Calculated properties

CH2OH on Ru(10-15) at an initial Cp coverage of 1.8 nm⁻², slab area 1.69 × 10⁻¹⁴ cm² per cell / rev-vdW-DF2 (remark: this method missed its lab check on clean surfaces; the clean surface's cell may differ in width) / ΔE_ads relative to the clean surface (positive = weaker adsorption): 0.35 eV